Simulation summary

SnWS2Se2 in P2/m was studied in LDA, where its density of states within about 0.2 eV of the Fermi energy equals 0.430 states/eV per atom.